Calculated properties

With HSE06, we obtain for a Re substitutional on Ga in wurtzite gallium nitride (charge +1, spin 1/2, about Cs symmetry, nucleus: Ga with 4 N at 1.93 to 1.97 Å, 3.15 Å from the atom with the most spin) (remark: the isotropic part lacks core polarization) a principal ⁶⁹Ga hyperfine value (smallest in size) of -6.30 MHz, a principal ⁶⁹Ga hyperfine value (middle in size) of -7.59 MHz and a principal ⁶⁹Ga hyperfine value (largest in size) of -8.04 MHz. Calculations on a Ti–O defect pair (Ti_{Ga}–O_{i}) in monoclinic gallium oxide (charge 0, spin 1/2, on the Ga site with 6 O at a mean 2.00 Å, about C1 symmetry, nucleus: Ga with 5 O at 1.85 to 2.01 Å, 2.01 Å from the atom with the most spin) with HSE06 (remark: this charge is never the stable one; the isotropic part lacks core polarization) yield a principal ⁶⁹Ga hyperfine value (smallest in size) of -94.6 MHz, a principal ⁶⁹Ga hyperfine value (middle in size) of -98.1 MHz and a principal ⁶⁹Ga hyperfine value (largest in size) of -105 MHz. With HSE06, we obtain for interstitial Fe in zinc-blende GaAs [F-43m] (charge +2, spin 2, about C3v symmetry, nucleus: Ga with 4 As at 2.44 to 2.51 Å, 5.12 Å from the atom with the most spin) (remark: the isotropic part lacks core polarization) a principal ⁶⁹Ga hyperfine value (smallest in size) of -8.70 MHz, a principal ⁶⁹Ga hyperfine value (middle in size) of -8.70 MHz and a principal ⁶⁹Ga hyperfine value (largest in size) of -9.83 MHz.